Computed values

* Mg3CdZn4O8 [P3m1]: PBEsol electron band mass 0.21 m_e
* Hf3SSe5 [R3]: optB88-vdW electron band mass 0.50 m_e
* Ti4CoIr3Sb4 [P-43m]: r2SCAN electron band mass 0.71 m_e
* B12P6As3Bi2Sb [Pm]: r2SCAN electron band mass 0.26 m_e
* LiBiCl2Br2 [Cmmm]: PBEsol+D3(BJ) electron band mass 0.56 m_e
* beta-InSe [P63/mmc], sheet, 1 layer: PBE+D3(BJ) electron band mass 0.18 m_e
* In3Al2P3As2 [R3m]: PBEsol electron band mass 0.07 m_e
* In5GaAl4Sb10 [Pm]: PBEsol (remark: doubtful: the gap is so narrow that the bands may be inverted) electron band mass 0.02 m_e